{"compound": "antiperovskite MgCo3C", "space_group": "Pm-3m, No. 221", "method": "r²SCAN", "density ρ [g cm⁻³]": 6.62, "energy above the convex hull of competing phases [meV per atom]": 53, "cohesive energy Ec [eV per atom]": 4.65, "density of states at the Fermi level [per eV per atom]": 0.38}
{"compound": "Mg8MoCd7GaSn15As32", "space_group": "P1, No. 1", "method": "r²SCAN+rVV10", "density ρ [g cm⁻³]": 5.05, "energy above the convex hull of competing phases [meV per atom]": 42, "cohesive energy Ec [eV per atom]": 3.12}
{"compound": "InSbO3", "space_group": "R-3", "method": "rev-vdW-DF2", "density ρ [g cm⁻³]": 5.56, "energy above the convex hull of competing phases [meV per atom]": 60}
{"compound": "VO2", "space_group": "Pbca", "method": "r²SCAN", "density ρ [g cm⁻³]": 4.51, "energy above the convex hull of competing phases [meV per atom]": 16, "cohesive energy Ec [eV per atom]": 6.07, "measured": "VO2 (P21/c): density 4.65 g/cm³; VO2 (P21/c): cohesive energy 5.96 eV per atom (heats of formation)"}
{"compound": "CoMnAl2O6", "space_group": "R3, No. 146", "method": "r²SCAN+U", "density ρ [g cm⁻³]": 4.82, "energy above the convex hull of competing phases [meV per atom]": 66}
{"compound": "Mn2Ni3Ga", "space_group": "C2/m, No. 12", "method": "r²SCAN", "density ρ [g cm⁻³]": 8.10, "energy above the convex hull of competing phases [meV per atom]": 16, "cohesive energy Ec [eV per atom]": 4.22, "density of states at the Fermi level [per eV per atom]": 0.39}
{"compound": "Co3Ir7", "space_group": "C2/m", "method": "r²SCAN", "density ρ [g cm⁻³]": 18.92, "energy above the convex hull of competing phases [meV per atom]": 41, "cohesive energy Ec [eV per atom]": 6.36, "density of states at the Fermi level [per eV per atom]": 1.01}
{"compound": "NiCu26Ge3", "space_group": "Pm, No. 6", "method": "GGA-PBEsol", "density ρ [g cm⁻³]": 9.15, "energy above the convex hull of competing phases [meV per atom]": 36, "density of states at the Fermi level [per eV per atom]": 0.31}
{"compound": "ordered Ba0.75Sr0.25O2", "space_group": "C2/m, No. 12", "method": "r²SCAN+rVV10", "density ρ [g cm⁻³]": 5.54, "energy above the convex hull of competing phases [meV per atom]": 12, "cohesive energy Ec [eV per atom]": 4.77}
{"compound": "Hf15TaGe16", "space_group": "Cm, No. 8", "method": "r²SCAN", "density ρ [g cm⁻³]": 11.57, "energy above the convex hull of competing phases [meV per atom]": 34, "cohesive energy Ec [eV per atom]": 5.82, "density of states at the Fermi level [per eV per atom]": 0.25}
{"compound": "chalcopyrite BeGeP2", "method": "r²SCAN+rVV10", "density ρ [g cm⁻³]": 3.44, "energy above the convex hull of competing phases [meV per atom]": -41, "cohesive energy Ec [eV per atom]": 4.10}
{"compound": "NaHf3Zr6Al6C12Bi2", "space_group": "R-3m", "method": "r²SCAN", "density ρ [g cm⁻³]": 7.27, "energy above the convex hull of competing phases [meV per atom]": 35, "cohesive energy Ec [eV per atom]": 6.42, "density of states at the Fermi level [per eV per atom]": 0.21}
{"compound": "SrCa2GeI2", "space_group": "Fddd, No. 70", "method": "r²SCAN+rVV10", "density ρ [g cm⁻³]": 3.96, "energy above the convex hull of competing phases [meV per atom]": 31, "cohesive energy Ec [eV per atom]": 3.53}
{"compound": "FeNi6Al", "space_group": "P4/mmm, No. 123", "method": "r²SCAN", "density ρ [g cm⁻³]": 8.27, "energy above the convex hull of competing phases [meV per atom]": 1, "cohesive energy Ec [eV per atom]": 4.80, "density of states at the Fermi level [per eV per atom]": 0.48}
{"compound": "Zr6Au3C4", "space_group": "R-3m", "method": "GGA-PBEsol", "density ρ [g cm⁻³]": 9.73, "energy above the convex hull of competing phases [meV per atom]": 39, "density of states at the Fermi level [per eV per atom]": 0.43}
{"compound": "CuTi32N16", "space_group": "P-4m2, No. 115", "system": "spin polarization neglected", "method": "r²SCAN", "density ρ [g cm⁻³]": 4.91, "cohesive energy Ec [eV per atom]": 6.06, "density of states at the Fermi level [per eV per atom]": 0.429}
{"compound": "AlSiCN", "space_group": "Pca2_1, No. 29", "method": "r²SCAN", "density ρ [g cm⁻³]": 3.24, "energy above the convex hull of competing phases [meV per atom]": 25, "cohesive energy Ec [eV per atom]": 6.11}
{"compound": "La3RuSbSiO2Br", "space_group": "P4/nmm, No. 129", "method": "r²SCAN+rVV10", "density ρ [g cm⁻³]": 6.68, "energy above the convex hull of competing phases [meV per atom]": 14, "cohesive energy Ec [eV per atom]": 6.16, "density of states at the Fermi level [per eV per atom]": 0.23}
{"compound": "Ba2SrFe2O6", "space_group": "I4/mmm, No. 139", "method": "r²SCAN+U", "density ρ [g cm⁻³]": 5.78, "energy above the convex hull of competing phases [meV per atom]": -17}
{"compound": "NaSc2Ti6Mo2N11", "space_group": "R-3m", "method": "r²SCAN", "density ρ [g cm⁻³]": 5.61, "energy above the convex hull of competing phases [meV per atom]": -14, "cohesive energy Ec [eV per atom]": 6.23, "density of states at the Fermi level [per eV per atom]": 0.27}
{"compound": "Sr2Sn", "space_group": "P-62m, No. 189", "method": "r²SCAN+rVV10", "density ρ [g cm⁻³]": 4.27, "energy above the convex hull of competing phases [meV per atom]": 35, "cohesive energy Ec [eV per atom]": 3.17, "measured": "Sr2Sn (NiSiTi type, Pnma): density 4.29 g/cm³ (X-ray diffraction)"}
{"compound": "TaSi4N7", "space_group": "P63mc", "method": "r²SCAN", "density ρ [g cm⁻³]": 4.78, "energy above the convex hull of competing phases [meV per atom]": 166, "cohesive energy Ec [eV per atom]": 6.13}
{"compound": "CaPd5Zn2", "space_group": "I4/mmm, No. 139", "method": "r²SCAN", "density ρ [g cm⁻³]": 9.37, "energy above the convex hull of competing phases [meV per atom]": 2, "cohesive energy Ec [eV per atom]": 3.79, "density of states at the Fermi level [per eV per atom]": 0.23}
{"compound": "Zr5TaC6", "space_group": "C2/m", "method": "r²SCAN", "density ρ [g cm⁻³]": 7.74, "energy above the convex hull of competing phases [meV per atom]": -6, "cohesive energy Ec [eV per atom]": 7.82, "density of states at the Fermi level [per eV per atom]": 0.17}
{"compound": "Li4MoO5", "space_group": "P-1, No. 2", "method": "r²SCAN", "density ρ [g cm⁻³]": 3.85, "energy above the convex hull of competing phases [meV per atom]": 10, "cohesive energy Ec [eV per atom]": 4.89}
{"compound": "β-PdCu", "method": "r²SCAN", "density ρ [g cm⁻³]": 10.67, "energy above the convex hull of competing phases [meV per atom]": -15, "cohesive energy Ec [eV per atom]": 4.12, "density of states at the Fermi level [per eV per atom]": 0.55}
{"compound": "YFe4Ge2", "space_group": "P4_2/mnm, No. 136", "method": "r²SCAN", "density ρ [g cm⁻³]": 7.14, "energy above the convex hull of competing phases [meV per atom]": 69, "cohesive energy Ec [eV per atom]": 4.64, "density of states at the Fermi level [per eV per atom]": 0.50}
{"compound": "hexagonal Dy(OH)3", "space_group": "P63/m", "method": "r²SCAN+rVV10", "density ρ [g cm⁻³]": 6.01, "energy above the convex hull of competing phases [meV per atom]": -27, "measured": "density 5.86 g/cm³"}
{"compound": "NaLi7O4", "space_group": "R-3m", "method": "r²SCAN", "density ρ [g cm⁻³]": 2.13, "cohesive energy Ec [eV per atom]": 3.82}
{"compound": "Ni2In2Ga", "space_group": "P-3m1, No. 164", "method": "GGA-PBEsol", "density ρ [g cm⁻³]": 8.68, "energy above the convex hull of competing phases [meV per atom]": 7, "density of states at the Fermi level [per eV per atom]": 0.30}
{"compound": "Cs3TlCl4", "space_group": "P4/mmm, No. 123", "method": "r²SCAN+rVV10", "density ρ [g cm⁻³]": 4.78, "energy above the convex hull of competing phases [meV per atom]": 14, "cohesive energy Ec [eV per atom]": 3.29}
{"compound": "Li7TlAg32F40", "space_group": "P1, No. 1", "method": "r²SCAN", "density ρ [g cm⁻³]": 7.03, "energy above the convex hull of competing phases [meV per atom]": 28, "cohesive energy Ec [eV per atom]": 3.26}